## free-standing (010) slab of polar orthorhombic (Pca21) HfO$_{2}$ with 6 cation layers, polar c axis, -1.5% in-plane biaxial strain, unpassivated
one-shot HSE06 on r²SCAN+rVV10 orbitals and geometries results
remark: this method missed its lab check; the k-mesh can miss a band edge
average bulk-referenced IP of the two surfaces: 8.80 eV

## free-standing (010) slab of polar orthorhombic (Pca21) Hf$_{0.5}$Zr$_{0.5}$O$_{2}$ with 5 cation layers, polarization along the c axis, alternating Hf/Zr layers, bare surfaces
HSE06 on r²SCAN+rVV10 geometries results
remark: this method missed its lab check; the k-mesh can miss a band edge
ionization energy (IE) from the bulk VBM to the higher of the two faces' vacuum levels: 8.81 eV
ionization energy from the bulk VBM at the surface with the lower vacuum level: 8.51 eV

## freestanding corundum-type Al$_{2}$O$_{3}$ (α phase, R-3c) nanosheet with (0001) faces and a thickness of 7 cation layers, indexed on a 4.8 × 4.8 × 13.0 Å cell, 2×2 cell, bare, doped with 1 Y for Al per 78 Å² cell, dopants in the second cation layer
r²SCAN+rVV10 results
remark: not checked against measurements; the k-mesh can miss a band edge
IE (dopant-side face): 6.33 eV
ionization potential on the side away from the dopants: 6.53 eV
electron affinity of the surface near the dopants: 1.32 eV
χ (surface far from the dopants): 1.51 eV
computed band-gap energy (counting any surface states): 5.02 eV

## a free-standing (100) film of 6 cation layers cut from rutile (P42/mnm) TiO2, 2×2 cell, with 3 HCl taken up on each face per 54 Å² cell
r²SCAN+rVV10 results
remark: the same calculation in HSE06 missed its lab check; sensitive to the arrangement of H; the k-mesh can miss a band edge
ionization energy (IE) from the bulk VBM to the higher of the two faces' vacuum levels: 8.15 eV
ionization energy from the bulk VBM at the surface with the lower vacuum level: 8.08 eV

## freestanding (100)-oriented monoclinic ZrO$_{2}$ (P21/c) thin film with a thickness of 6 cation layers, adsorbate density 1 HF/28 Å² on each face
one-shot HSE06 on r²SCAN+rVV10 orbitals and geometries results
remark: not checked against measurements; sensitive to the arrangement of H; the k-mesh can miss a band edge
ionization energy averaged over both surfaces: 9.00 eV
mean of the top- and bottom-surface EAs: 3.53 eV
computed band-gap energy (counting any surface states): 5.47 eV

## free-standing (110) film of 16 cation layers cut from zinc blende (F-43m) AlN, indices based on a 4.4 × 4.4 × 4.4 Å unit cell, bare surfaces
one-shot HSE06 on r²SCAN+rVV10 orbitals and geometries results
remark: not checked against measurements; the k-mesh can miss a band edge
ionization energy averaged over both surfaces: 6.49 eV
mean of the top- and bottom-surface EAs: 2.49 eV
computed band-gap energy (counting any surface states): 4.00 eV

## free-standing β-Ga$_{2}$O$_{3}$ (001) slab (C2/m phase) with 6 cation layers, indexed using lattice parameters 12.2, 3.0 and 5.8 Å, 2×1 simulation cell, 4 H$_{2}$O per 37 Å² added to each of the two surfaces
r²SCAN+rVV10 results
remark: the same calculation in HSE06 missed its lab check; some molecules are loosely bound and turn easily; sensitive to the arrangement of H; the k-mesh can miss a band edge
average bulk-referenced IP of the two surfaces: 7.33 eV

## free-standing (001) slab of polar orthorhombic (Pca21) Hf$_{0.5}$Zr$_{0.5}$O$_{2}$ with 6 cation layers, polar axis c, Hf and Zr in alternate planes, 1×2 cell, with 2 × (OH⁻ added on the positive face and H⁺ added on the negative face), doped with 1 Ti for Hf per 53 Å² cell, dopants in the outermost cation layer at the polarization's negative face
r²SCAN+rVV10 results
remark: not checked against measurements; sensitive to the arrangement of H; the k-mesh can miss a band edge
ionization energy I at the face with positive polarization charge: 6.74 eV
ionisation energy I of the surface with negative bound charge: 7.11 eV
electron affinity χ of the positively poled surface: 2.95 eV
E$_{vac}$ − E$_{CBM}$ at the negative polar face: 3.31 eV
computed band-gap energy (counting any surface states): 3.79 eV

## free-standing wurtzite (P6_3mc) ZnO(11-20) slab with 5 cation layers, clean surface
HSE06 on r²SCAN+rVV10 geometries results
remark: this method missed its lab check; the k-mesh can miss a band edge
average bulk-referenced IP of the two surfaces: 7.10 eV

## free-standing rock-salt (Fm-3m) MgO(210) slab with 16 cation layers, 2×1 supercell, 2 HF adsorbed on each surface per 39 Å² cell
r²SCAN+rVV10 results
remark: the same calculation in HSE06 missed its lab check; sensitive to the arrangement of H; the k-mesh can miss a band edge
average bulk-referenced IP of the two surfaces: 6.39 eV

## free-standing (110) film of 8 cation layers cut from zinc blende (F-43m) GaN, indices based on a 4.5 × 4.5 × 4.5 Å unit cell, bare surfaces
HSE06 on r²SCAN+rVV10 geometries results
remark: not checked against measurements; the k-mesh can miss a band edge
ionization energy averaged over both surfaces: 6.46 eV
mean of the top- and bottom-surface EAs: 3.65 eV
computed band-gap energy (counting any surface states): 2.81 eV